First-principles data

S on Se's site in free-standing monolayer WSSe (Janus 2H) by HSE06 (remark: not checked against measurements) => formation energy when neutral (from α-S and solid Se) -0.46 eV
electron-impact fragmentation of Ni(CO)3(OH2) gas into the anion Ni(CO)3⁻ and the cation H2O⁺ by ωB97M-V//ωB97X-D3(BJ) (remark: not checked against measurements) => 0 K thermochemical limit for the reaction 11.76 eV
Ir in No. 225, freestanding (111) thin film (t = 0.67 nm), thickness: 3 atomic layers, adsorbate: F (ordered, top side only), coverage: 7.8 atoms/nm² by r2SCAN => relaxed d_1,2 (top layer = 1) 2.147 Å, relaxed d_2,3 (top layer = 1) 2.173 Å
low quartz (O2Si), Cu_Si center, charge 0, spin 3/2, about C2 symmetry, nucleus: Si with 4 O at 1.61 to 1.63 Å, 3.11 Å from the atom with the most spin, mean of 2 alike, the lower in isotropic coupling's size of 2 such by HSE06 (remark: the isotropic part lacks core polarization) => Si-29 contact hyperfine constant 0.41 MHz, ²⁹Si dipolar hyperfine coupling T (A∥ = a_iso + 2T) -0.89 MHz
hydrogen-covered silicon (001)-2×1 surface with a single subsurface phosphorus atom immediately under the reacting site, reaction PH3(g) + H* → PH2* + H2(g) (exchange with a surface group; the two bonds swap partners) at a surface Si atom, surface cell area 2.36 nm² by RPBE//r2SCAN+rVV10 (remark: not checked against measurements) => ΔE_ads before reaction (negative if bound) 0.20 eV, ΔE_rxn from the separated reactants to the separated products -0.03 eV, pre-desorption reaction energy, from separated reactants to adsorbed products -0.04 eV, desorption energy E_des (gaseous product) 0.00 eV
amorphous In-Ga-Zn oxide (In:Ga:Zn = 2:1:1), 18 Ga atoms, defect-free, quenched sample 5 by r2SCAN (remark: not checked against measurements; a learned potential made the glass) => mean Ga 1s core-level binding-energy shift in the initial-state approximation for the 17 sites bonded to 4 O, with respect to the mean of all Ga sites 0.01 eV
gas-phase dissociation IrCp(CO)(PMe3)⁺ → IrCp(CO)⁺ + PMe3 by ωB97M-V//ωB97X-D3(BJ) (remark: not checked against measurements) => ΔE of dissociation at 0 K 3.71 eV
a-HfO2 functionalized with OH at 6.7 groups/nm², N atom (in C8H25N4Sn; bonded to 2 C and Sn, and to Hf of the surface) of reacted Sn(NMe2)4 (turned into C8H25N4Sn (with H from the slab, on Hf and O)), coverage = 0.84/nm2 by r2SCAN+rVV10 (remark: one small patch, and a learned potential made the glass; other products may be lower) => shortest N-C bond distance 1.47 Å, max. N-C bond distance 1.48 Å, N-Sn bond distance 2.21 Å, d(N–Hf_surf) 2.44 Å, z − z(top heavy atom of the adsorbate-free surface) -0.7 Å
the aqueous reaction HCl + GeH2(OH)(GeH3) → H2O + GeH2Cl(GeH3), undissociated molecules at 1 mol/L in pure water, no explicit solvent by DLPNO-CCSD(T)/CBS//B3LYP-D4 plus ωB97M-V/SMD solvation (remark: checked against only a few measurements) => ΔG at 25 °C -54.1 kJ mol⁻¹
aqueous cleavage of the Si-H bond of Si(OSiH3)(SiH3)(OH)-H (a cluster model of silicon with oxygen) by HF, explicit solvation by 3 further H2O, 1 mol dm⁻³ etchant, by an associative mechanism by r2SCAN-D4/SMD//B3LYP-D4 (remark: this method missed its lab check) => activation free energy at 25 °C (largest rise from the reactants or any earlier minimum) 49.6 kJ mol⁻¹, log10 of the pseudo-first-order Eyring rate constant per bond in s⁻¹ at 25 °C and 1 mol/L etchant 4.1
(001)-oriented ferroelectric PbTiO3 film (P4mm) sandwiched between short-circuited nickel-terminated NiAl(001) electrodes, 17 cation-containing layers, TiO2 facing the electrodes, NiAl of CsCl type strained into registry with the film, atomically abrupt, monodomain by RPBE on r2SCAN+rVV10 geometries (remark: not checked against measurements; carriers spilled into the film in r2SCAN+rVV10, so barriers and fields reflect a pinned band edge, not the interface) => through-thickness electric field in the film (positive along P, negative against it) -3.1 MV/cm
SiHBr3 on Si-terminated h-MoSi2(10-11) by optB88-vdW//rev-vdW-DF2 (remark: the same calculation in rev-vdW-DF2 missed its lab check on binding energies) => Gibbs adsorption energy within the harmonic approximation at 200 °C and 10 Pa 0.66 eV, Gibbs adsorption energy within the harmonic approximation at 300 °C and 10 Pa 0.91 eV, Gibbs adsorption energy within the harmonic approximation at 400 °C and 10 Pa 1.16 eV